Calculated properties

Compound, Space group, Method, Result
AgGe4La2Zn3, P-4m2, r²SCAN, nearest-neighbour Zn–Ge distance 2.43 Å; nearest-neighbour Ag–Ge distance 2.64 Å; nearest-neighbour La–Ge distance 3.33 Å
LaPdAuZn, R3m, r²SCAN, cell volume per atom 21.4 Å^3/atom
B2PTa5, I4/mcm, r²SCAN, B–B nearest-neighbor distance 2.05 Å; nearest-neighbour Ta–B distance 2.41 Å; nearest-neighbour Ta–P distance 2.62 Å
Co4MgTa, F-43m, r²SCAN, average Mg Bader charge 1.59 e; average Ta Bader charge 0.90 e; average Co Bader charge -0.62 e